DFT results

At the r2SCAN+SOC level, HfTe2 (space group I4/mmm, #139) shows a density of electronic states g(E) within roughly 0.2 eV on either side of the Fermi level of 1.073 states/eV per atom.

At the optB86b-vdW level, Zr3C2 (space group C2/m, #12) shows a density of electronic states g(E) within roughly 0.2 eV on either side of the Fermi level of 0.398 states/eV per atom.

At the PBEsol level, Mo2PtCu (space group Pmm2, #25) shows a density of electronic states g(E) within roughly 0.2 eV on either side of the Fermi level of 0.591 states/eV per atom, a mean Fermi speed of 3.722 10⁵ m/s, a polycrystalline shear modulus in the Voigt-Reuss-Hill approximation of 85.34 GPa, an aggregate Young's modulus Y (VRH) of 231.2 GPa, a VRH Poisson's ratio of 0.355 and a polycrystalline P-wave velocity of 5.367 km/s.

At the r2SCAN+D3(BJ) level, VMoSSe3 (space group P3m1, #156) (on the lattice of NbMoSSe3) shows a density of electronic states g(E) within roughly 0.2 eV on either side of the Fermi level of 0.110 states/eV per atom, a spin polarisation of the electronic states near the Fermi level of -10.50 % and a largest single-site spin moment (m_max) of 1.119 μ_B.